First-principles data

CdGeP2 chalcopyrite, -1% (110) biaxial strain | MACE-MPA-0 (machine-learned potential) (remark: without LO-TO splitting) | highest-frequency Γ mode without LO–TO splitting 330 cm^-1